DFT results

At the r²SCAN level, a Zn atom (bonded to 3 O; to 4 O without the defect; 3.30 Å from the defect) at interstitial H (charge -1; as H on metal; nearest metals Ga at 1.7 Å, Zn at 1.8 Å, Zn at 2.1 Å, Zn at 3.3 Å and Ga at 3.7 Å) in underdense amorphous InGaZnO4 of density 5.53 g/cm³ (remark: not checked against measurements; a learned potential made the glass; usually not the lowest form at this charge; includes a lasting rearrangement of the glass; without the cell's charged background, about 0.2 eV higher per unit of positive charge; with the core hole its sign may differ) shows an initial-state Zn 1s binding-energy shift (relative to its element's mean in the defect-free film) of 0.74 eV and an initial-state Zn 1s binding-energy shift (relative to the same atom without the defect) of 0.76 eV.